First-principles data

tetragonal lutetium orthoaluminate (I4/mcm, No. 140), electron carriers | r²SCAN+SOC | S at carrier concentration 1e+18 cm⁻³ and T = 300 K -452 μV K⁻¹ | S at carrier concentration 1e+19 cm⁻³ and T = 300 K -258 μV K⁻¹ | S at carrier concentration 1e+20 cm⁻³ and T = 300 K -94 μV K⁻¹ | S at carrier concentration 1e+21 cm⁻³ and T = 300 K -22 μV K⁻¹
triclinic BaSr2CuF8 (P-1, No. 2), 300 K | r2SCAN | κL along a 1.4 W/m-K | κL,b 1.5 W/m-K | lattice thermal conductivity along [001] 1.2 W/m-K
monoclinic MgZn2TeO6 (C2/c, No. 15), 600 K | r2SCAN | cutoff frequency for 50% of the phonon heat transport in 100 nm grains 69 cm-1 | cutoff frequency for 90% of the phonon heat transport in 100 nm grains 185 cm-1
tetragonal BeGaAlSe4 (I-4, No. 82) | r2SCAN | u_rms of Se along c at 298 K 0.091 Å | rms thermal displacement of Se atoms normal to the c axis at 298 K 0.094 Å
kagome-staircase manganese(II) orthovanadate, 600 K | r²SCAN+U | 50% quantile of the κL-weighted phonon frequency distribution 62 cm-1 | 90% quantile of the κL-weighted phonon frequency distribution 173 cm-1
monoclinic CaCuAs2O7 (P21/c, No. 14) | r2SCAN | F_vib(50 K) 72 meV atom⁻¹ | F_vib(100 K) 71 meV atom⁻¹ | F_vib(200 K) 61 meV atom⁻¹ | F_vib(298 K) 44 meV atom⁻¹ | F_vib(600 K) -42 meV atom⁻¹ | F_vib(1000 K) -211 meV atom⁻¹
ZnMnTi2O6 (R3) | r²SCAN+U (remark: without LO-TO splitting) | highest optical phonon frequency at Γ 691 cm-1
orthorhombic Ag2CdSnSe2S2 (Fmm2, No. 42) | r²SCAN+rVV10 | first moment of the normalized silver partial phonon density of states 71 cm-1 | first moment of the normalized cadmium partial phonon density of states 94 cm-1 | first moment of the normalized tin partial phonon density of states 141 cm-1 | first moment of the normalized selenium partial phonon density of states 145 cm-1 | first moment of the normalized sulfur partial phonon density of states 246 cm-1
Ho3CuSiS7 (P63) | r2SCAN | F_vib(50 K) 41 meV atom⁻¹ | F_vib(100 K) 38 meV atom⁻¹ | F_vib(200 K) 21 meV atom⁻¹ | F_vib(298 K) -4 meV atom⁻¹ | F_vib(600 K) -124 meV atom⁻¹ | F_vib(1000 K) -342 meV atom⁻¹
Ba4HfO6 (R-3c), O 1s core level | HSE06 | core-level-to-VBM binding energy difference 526.03 eV
tetragonal Zn3P2S8 (P-4n2, No. 118), p-type transport | HSE06+SOC | S at carrier concentration 1e+18 cm⁻³ and T = 600 K 637 μV K⁻¹ | S at carrier concentration 1e+19 cm⁻³ and T = 600 K 440 μV K⁻¹ | S at carrier concentration 1e+20 cm⁻³ and T = 600 K 253 μV K⁻¹ | S at carrier concentration 1e+21 cm⁻³ and T = 600 K 110 μV K⁻¹
monoclinic dilithium peroxide (C2/m, No. 12) | HSE06 | ion-clamped dielectric constant 2.54 | optical refractive index 1.59 | birefringence δ 0.257 | reflectivity below the band gap 0.052 | electronic polarizability αe 2.84 Å³ per formula unit